compound  space group  method  result
HfZr<sub>2</sub>NiCu<sub>2</sub>In<sub>3</sub>  Amm2, No. 38  r²SCAN  calculated band gap with SOC 0.00 eV
TiTaFe<sub>4</sub>  F-43m, No. 216  r²SCAN  imaginary part of the interband dielectric function at 0.5 eV 50; imaginary part of the interband dielectric function at 0.75 eV 40; imaginary part of the interband dielectric function at 1 eV 37; imaginary part of the interband dielectric function at 1.25 eV 35; imaginary part of the interband dielectric function at 1.5 eV 34; imaginary part of the interband dielectric function at 2 eV 32